First-principles data

C15 LuRh2 (space group Fd-3m) by r²SCAN -> net magnetic moment μ 0.00 μB per atom